DFT results

Formula	Symmetry	Case	Method	Computed electronic band gap [eV]
Al<sub>3</sub>NiNb<sub>2</sub>	P6<sub>3</sub>/mmc, hexagonal	(10-10)-plane biaxial strain: +2.4%, cell clamped out of plane	HSE06	0.00
Si<sub>2</sub>CN<sub>4</sub>	Aea2, orthorhombic	-	LDA	4.28